Simulation summary

dimerized silicon (100)-(2×1) with one Si–H bond per dimer atom, reaction Si-H* + TaCl5 → Si-TaCl4* + HCl (ligand exchange on a hydrogen-ended surface), periodic cell with a 1.18 nm² cross section by r2SCAN+rVV10 (remark: its k-points omit Γ, so the gap may be too wide) → lowest unoccupied level of the slab (after the step, with any gaseous product gone, relative to vacuum) -4.09 eV